First-principles data

With r2SCAN+rVV10, we obtain for C6H14Cl2MnN2O4 (P2_1) a largest magnetic moment from the spin density integrated over an atomic sphere of 4.21 μB, an avg. spin splitting (VBM − 1 eV to VBM) of 0.000 eV, a mean spin-splitting energy over the first 1 eV of the unoccupied bands of 0.003 eV and a total energy of the lowest non-AM ordering minus that of the lowest AM ordering of -0.1 meV per magnetic atom. With r2SCAN+U, we obtain for calcite-type FeBO3 (R-3c) a largest magnetic moment from the spin density integrated over an atomic sphere of 4.05 μB, an avg. spin splitting (VBM − 1 eV to VBM) of 0.057 eV, a mean spin-splitting energy over the first 1 eV of the unoccupied bands of 0.009 eV and a total energy of the lowest non-AM ordering minus that of the lowest AM ordering of 38 meV per magnetic atom. As measured, it has an ordered moment of 4.7 μB (for Fe, 77 K). Calculations on AgCu4(AsO4)3 (C2/c) with r2SCAN+U yield a largest magnetic moment from the spin density integrated over an atomic sphere of 0.75 μB and a total energy of the lowest non-AM ordering minus that of the lowest AM ordering of -8.3 meV per magnetic atom. Calculations on Sc2Co (I4/mcm) with r2SCAN yield a largest magnetic moment from the spin density integrated over an atomic sphere of 0.87 μB. With r2SCAN, we obtain for W2CoIr9 (P4/mmm) a largest magnetic moment from the spin density integrated over an atomic sphere of 2.20 μB. With r2SCAN+U, we obtain for MnTaVO6 (P-31c) a largest magnetic moment from the spin density integrated over an atomic sphere of 4.20 μB, an avg. spin splitting (VBM − 1 eV to VBM) of 0.008 eV, a mean spin-splitting energy over the first 1 eV of the unoccupied bands of 0.015 eV and a total energy of the lowest non-AM ordering minus that of the lowest AM ordering of 1.7 meV per magnetic atom. Calculations on CaFe2AsP (I4mm) with r2SCAN yield a largest magnetic moment from the spin density integrated over an atomic sphere of 2.55 μB and a total energy of the lowest non-AM ordering minus that of the lowest AM ordering of -201 meV per magnetic atom. With r2SCAN+rVV10, we obtain for TlCrSnTe4 (Pm) a largest magnetic moment from the spin density integrated over an atomic sphere of 3.12 μB. Calculations on CoTaWO6 (P4_2nm) with r2SCAN+U yield a largest magnetic moment from the spin density integrated over an atomic sphere of 2.59 μB and a total energy of the lowest non-AM ordering minus that of the lowest AM ordering of -4.2 meV per magnetic atom. With r2SCAN, we obtain for PuSiPO (Pmc2_1) a largest magnetic moment from the spin density integrated over an atomic sphere of 4.78 μB and a total energy of the lowest non-AM ordering minus that of the lowest AM ordering of -58 meV per magnetic atom. With r2SCAN, we obtain for LaCoSb2 (I4/mmm) a largest magnetic moment from the spin density integrated over an atomic sphere of 1.46 μB. Calculations on CrHf3S8 (R-3m) with r2SCAN+rVV10 yield a largest magnetic moment from the spin density integrated over an atomic sphere of 2.63 μB. With r2SCAN, we obtain for Li2MnHfS4 (P2/m) a largest magnetic moment from the spin density integrated over an atomic sphere of 4.33 μB. With r2SCAN, we obtain for MnCoGa2 (I4/mmm) a largest magnetic moment from the spin density integrated over an atomic sphere of 3.53 μB. Calculations on LaSc2Co (C2/m) with r2SCAN yield a largest magnetic moment from the spin density integrated over an atomic sphere of 1.03 μB. With r2SCAN+U, we obtain for BaCaNiF7 (P21/c) a largest magnetic moment from the spin density integrated over an atomic sphere of 0.91 μB, an avg. spin splitting (VBM − 1 eV to VBM) of 0.006 eV and a mean spin-splitting energy over the first 1 eV of the unoccupied bands of 0.002 eV. With r2SCAN, we obtain for V14WCr (Cmmm) a largest magnetic moment from the spin density integrated over an atomic sphere of 1.03 μB. Calculations on Mn3Pd4Zn (I4/mmm) with r2SCAN yield a largest magnetic moment from the spin density integrated over an atomic sphere of 4.14 μB. With r2SCAN+U, we obtain for CuCo(PO4)2 (P21/m) a largest magnetic moment from the spin density integrated over an atomic sphere of 2.99 μB. Calculations on Ba2CrH7 (C2/c) with r2SCAN yield a largest magnetic moment from the spin density integrated over an atomic sphere of 2.09 μB and a total energy of the lowest non-AM ordering minus that of the lowest AM ordering of -0.4 meV per magnetic atom. With r2SCAN, we obtain for TiCoGe (P-62m) a largest magnetic moment from the spin density integrated over an atomic sphere of 1.17 μB. With r2SCAN, we obtain for Sr2BiPtO6 (C2/m) a largest magnetic moment from the spin density integrated over an atomic sphere of 0.40 μB. With r2SCAN, we obtain for VNiRhPt (I-4m2) a largest magnetic moment from the spin density integrated over an atomic sphere of 0.55 μB. Calculations on FeRh5Pt2 (I4/mmm) with r2SCAN yield a largest magnetic moment from the spin density integrated over an atomic sphere of 3.39 μB. With r2SCAN, we obtain for Lu6IrO12 (R-3) a largest magnetic moment from the spin density integrated over an atomic sphere of 1.20 μB. With r2SCAN, we obtain for UOsB4 (Cmmm) a largest magnetic moment from the spin density integrated over an atomic sphere of 1.52 μB. With r2SCAN, we obtain for Ce2NiGa10 (I4/mmm) a largest magnetic moment from the spin density integrated over an atomic sphere of 1.01 μB. Calculations on MnMoN2 (Pbcm) with r2SCAN yield a largest magnetic moment from the spin density integrated over an atomic sphere of 3.81 μB and a total energy of the lowest non-AM ordering minus that of the lowest AM ordering of -224 meV per magnetic atom. Calculations on NH4NiMoSe4 (P1) with r2SCAN+rVV10 yield a largest magnetic moment from the spin density integrated over an atomic sphere of 0.68 μB. With r2SCAN, we obtain for Hf3V2Al6 (Pmmn) a largest magnetic moment from the spin density integrated over an atomic sphere of 1.46 μB, an avg. spin splitting (VBM − 1 eV to VBM) of 0.039 eV, a mean spin-splitting energy over the first 1 eV of the unoccupied bands of 0.064 eV, a maximum current spin polarization of 9 % and a total energy of the lowest non-AM ordering minus that of the lowest AM ordering of 11 meV per magnetic atom. Calculations on Na2AgOsCl8 (P2/m) with r2SCAN+rVV10 yield a largest magnetic moment from the spin density integrated over an atomic sphere of 1.37 μB. Calculations on Li3Fe(BO3)2 (P-1) with r2SCAN+U yield a largest magnetic moment from the spin density integrated over an atomic sphere of 3.79 μB.